Simulation summary

Q: What does HSE06 ΔSCF on r2SCAN+rVV10 geometries give for a C atom (bonded to H and C, and to O of the surface) of intact adsorbed C2H2 on hydroxylated monoclinic HfO₂(1̄11) surface (2.3 terminal OH/nm², 2.3 bridging OH/nm²) (coverage = 0.76/nm2) (remark: not checked against measurements; a bond of the surface opens)?
A: The C 1s core-level shift with respect to C bound to H and another C in gaseous C₂H₂ is -0.84 eV.